Calculated properties

compound & space group & functional & PDOS(E$_{F}$) of titanium 3d orbitals per eV per atom of Ti & PDOS(E$_{F}$) of palladium 4d orbitals per eV per atom of Pd \\
\hline
Mg$_{3}$TiPd$_{2}$ & Fd$\bar{3}$m & r2SCAN & 1.47 & 0.17 \\